Q: What does DFT-LDA give for SnS2 (space group Fd-3m) (remark: doubtful: it includes the strain energy of another functional's geometry)?
A: The energy relative to the octahedral (1T) structure is 3.75 meV/atom.